Computed values

Ti at the Σ9 (221)[1-10] symmetric tilt grain boundary in fcc Ir (one solute atom per 0.89 nm²) was studied in RPBE (remark: the same calculation in r2SCAN missed its lab check), where its segregation energy from a substitutional site in bulk Ir (negative if bound) (most stable site) equals -0.21 eV.